Formula & Symmetry & Case & Theory & Remark & Binding energy to the dislocation (positive if they attract, Fermi level at mid-gap, charge 0 at the core and -1 in the bulk) [eV] & Binding energy to the dislocation (positive if they attract, charge 0) [eV] & Binding energy to the dislocation (positive if they attract, charge -1) [eV] & Binding energy to the dislocation (positive if they attract, charge -2) [eV] \\
\hline
SiC & P6$_{3}$mc & substitutional Fe on the Si site at the C core of the basal 90° Shockley partial dislocation, 4H polytype, Burgers vector 1/3⟨1-100⟩, line along ⟨11-20⟩, glide plane (0001), core structure: glide set, with the double-period reconstruction, one defect per 12.3 Å of line & HSE06 on r2SCAN geometries & the same calculation in r2SCAN missed its lab check in Si & 0.70 & 1.39 & 0.65 & 0.89 \\